ordered K0.5Rb0.5SrBi (space group P4mm); SG4; maximum zone-centre vibrational frequency of the computational cell 143.9 cm-1; ΔH$_{mix}$ relative to RbSrBi (P4/nmm) and KSrBi (P4/nmm) 0.948 meV per atom